Computed values

With HSE, we obtain for gallium-site beryllium next to oxygen-site fluorine in monoclinic Ga2O3 (charge state +1, S = 1/2, at the Ga site coordinated by 4 O (mean bond length 1.84 Å) and the O site coordinated by 3 Ga (mean bond length 1.91 Å), approximately C1 symmetry) a total spin-up minus spin-down population of the Be atoms of -0.01 electrons, a total spin-up minus spin-down population of the F atoms of 0.01 electrons, a total spin-up minus spin-down population of the Ga atoms of -0.02 electrons and a total spin-up minus spin-down population of the O atoms of 1.02 electrons.